crystal; space group; system; theory; theoretical energy band gap [eV]
LaGdO3; Ia-3, No. 206; random solid solution; HSE06; 5.0
ZnSe0.964O0.036; F-43m, No. 216; random solid solution; HSE06; 2.2